DFT results

When tetragonal In2Ga2PN2Sb (space group P-4, #81) (periodic 2/2 multilayer) is calculated with MACE-MPA-0 (machine-learned potential), the shear modulus (Hill average) is 26.43 GPa, the Young's modulus (Hill average) is 70.58 GPa, the Poisson's ratio (Hill average) is 0.335, the Vickers hardness (empirical estimate) is 3.991 GPa, the longitudinal speed of sound in a polycrystal is 4.286 km/s and the transverse speed of sound in a polycrystal is 2.134 km/s. When SrCaGe2N2 (space group P21/m) (2 + 2 superlattice) is calculated with r2SCAN, the elastic Debye temperature is 394.6 K.